Within LAK on r²SCAN geometries, a Zn atom (bonded to 4 O; 3.02 Å from the defect) at interstitial H (charge +1; as a hydroxyl; nearest metals In at 2.6 Å, In at 2.6 Å, Zn at 2.8 Å, In at 2.8 Å and Zn at 3.0 Å) in low-density amorphous structure of InGaZnO4 at 4.75 grams per cubic centimetre (remark: such values missed their lab check; a learned potential made the glass) is found to have a ⁶⁷Zn quadrupole coupling C_Q (eQV_zz/h) of -36.5 MHz.